Calculated properties

Task: estimate the vdW-DF3-opt2 result for the (10-10) surface of Zr2Pd4ZnAl [P-3m1] (7.4 Å film) (remark: doubtful: it includes the strain energy of another functional's geometry).
Answer: surface formation energy 2.14 J m⁻²

Task: estimate the SG4 result for AlGaGe4Sb2 [I-4].
Answer: formation energy per atom 0.08 eV/atom

Q: What does r²SCAN give for the neutral point defect V_{Sc} (next to 10 Al, 2 Sc and 2 Zn) in Sc2ZnAl3 [Pmm2] (36-atom cell, μi = μi(pure element))?
A: The ΔEf is 3.04 eV.

Task: estimate the HSE12 result for rutile SnO2(101) surface [P42/mnm] (5.3 Å thick film) (remark: doubtful: it includes the strain energy of another functional's geometry).
Answer: surface formation energy 1.58 J m⁻²